First-principles data

According to HSE06@PBE, Al3P2As (I-4m2, No. 119) (keeping the Ga3P2As lattice) has a computed smallest direct gap of 2.545 eV.
According to DFT-PBE, CaSrSn2O6 (Pmm2, No. 25) has a volume of 13.8 Å³ per atom.
At the PBE+D3(BJ) level, ordered Ga0.25Al0.75N (P-43m, No. 215) (remark: doubtful: the result may have an error that comes from the set-up or the analysis) shows an electron effective mass of 0.35 electron masses.
At the PET-OMat-S (machine-learned potential) level, CoAu2Cu3 (P2/m) (+0.5% biaxial strain in the (001) plane) shows an energy relative to the unstrained cell of 0.502 meV/atom and a mean in-plane stress, positive in tension of 1.147 GPa.